ruthenium metal in P6_3/mmc, Ta-C pair (Ta on Ru's site and interstitial C), supercell of 96 sites, pair distance 4.55 Å, 1 shared host neighbour, C with 6 neighbouring Ru by r2SCAN -> minimum C-Ru distance 1.99 Å